First-principles data

HISS run on MoCo3Si5 (P3m1) finished: electronic DOS in a window of about ±0.2 eV centered on the Fermi energy = 0.147 states/eV per atom
GGA-PBEsol run on La2Pd6Al, (10-10) film, about 10 Å thick (on the ordered crystal's own axes), with Lu for the outermost La finished: electronic DOS in a window of about ±0.2 eV centered on the Fermi energy = 0.380 states/eV per atom
HSE run on TiAlNb2C4 (C2/m), (010) surface, 4.6 Å film finished: electronic DOS in a window of about ±0.2 eV centered on the Fermi energy = 0.322 states/eV per atom
vdW-DF-C09 run on MgLaNi₂Ga₂(112̄0) slab (P3̄m1), t_film = 4.2 Å finished: electronic DOS in a window of about ±0.2 eV centered on the Fermi energy = 0.698 states/eV per atom
vdW-DF-cx run on ScAgZn₂ (Fm3̄m) finished: electronic DOS in a window of about ±0.2 eV centered on the Fermi energy = 0.384 states/eV per atom, average Fermi velocity = 5.840 10⁵ m/s
DFT-LDA run on Zn₂Al₇(101̄0) slab (P3̄1m), t_film = 16.9 Å (remark: doubtful) finished: electronic DOS in a window of about ±0.2 eV centered on the Fermi energy = 0.379 states/eV per atom
GGA-PBEsol run on Hf₂CuGe₂ (C2/m) finished: electronic DOS in a window of about ±0.2 eV centered on the Fermi energy = 0.410 states/eV per atom
MGGAC run on Zr3Sn (Cmcm), (001) surface, 5.1 Å film finished: electronic DOS in a window of about ±0.2 eV centered on the Fermi energy = 1.087 states/eV per atom
r2SCAN+SOC run on WTaAs₃ (C2/m) finished: electronic DOS in a window of about ±0.2 eV centered on the Fermi energy = 0.365 states/eV per atom
BEEF-vdW run on ZrNb₂C₂ (Immm) finished: electronic DOS in a window of about ±0.2 eV centered on the Fermi energy = 0.322 states/eV per atom
HISS run on MgCu₂Zn₄ (R3̄m) finished: electronic DOS in a window of about ±0.2 eV centered on the Fermi energy = 0.154 states/eV per atom
r²SCAN run on Nb₂Mo₃(100) slab (C2/m), t_film = 19.4 Å finished: electronic DOS in a window of about ±0.2 eV centered on the Fermi energy = 0.620 states/eV per atom
r²SCAN run on PtAgCu₂ (I4/mmm) finished: electronic DOS in a window of about ±0.2 eV centered on the Fermi energy = 0.255 states/eV per atom, average Fermi velocity = 9.435 10⁵ m/s
HSE run on MgZn₆Ga₂(010) slab (Immm), t_film = 14.9 Å finished: electronic DOS in a window of about ±0.2 eV centered on the Fermi energy = 0.254 states/eV per atom
r²SCAN run on ScIrGa2 (P21/m) finished: electronic DOS in a window of about ±0.2 eV centered on the Fermi energy = 0.540 states/eV per atom
GGA-PBEsol run on TiNb(100) slab (P4/nmm), t_film = 13.0 Å finished: electronic DOS in a window of about ±0.2 eV centered on the Fermi energy = 1.543 states/eV per atom
r²SCAN run on Ti₃TaIn₂(110) slab (P4/mmm), t_film = 9.3 Å finished: electronic DOS in a window of about ±0.2 eV centered on the Fermi energy = 1.344 states/eV per atom
rVV10 run on CuAu-type NbIr(101) slab, t_film = 4.6 Å (remark: doubtful: the cells may differ in a second way, such as a distortion that only some of them made, so their differences needn't come from the stated change) finished: electronic DOS in a window of about ±0.2 eV centered on the Fermi energy = 0.879 states/eV per atom
optB86b-vdW run on Cd2SSe (I41/amd) finished: electronic DOS in a window of about ±0.2 eV centered on the Fermi energy = 0.245 states/eV per atom
r²SCAN run on Mg₅Sc₃ (I4/mmm) finished: electronic DOS in a window of about ±0.2 eV centered on the Fermi energy = 0.827 states/eV per atom
GGA-PBEsol run on Au5Zn2Ga2 (C2/m) finished: electronic DOS in a window of about ±0.2 eV centered on the Fermi energy = 0.284 states/eV per atom
GGA-PBEsol run on CoNbGe₂(100) slab (P4/nmm), t_film = 3.7 Å finished: electronic DOS in a window of about ±0.2 eV centered on the Fermi energy = 0.837 states/eV per atom
HISS+SOC run on BaPt₄Si₄, (100) surface slab, ~13 Å thick, indexed on the ordered crystal's axes, outermost Pt replaced by Pd finished: electronic DOS in a window of about ±0.2 eV centered on the Fermi energy = 0.194 states/eV per atom
GGA-PBEsol run on Mg2Au3Ag4 (C2/m) finished: electronic DOS in a window of about ±0.2 eV centered on the Fermi energy = 0.239 states/eV per atom, Hill shear modulus = 39.51 GPa, modulus of elasticity (Hill average) = 106.4 GPa, Poisson's ratio (Hill) = 0.347, polycrystalline longitudinal elastic wave velocity vl = 3.793 km/s, shear sound speed (polycrystalline) = 1.838 km/s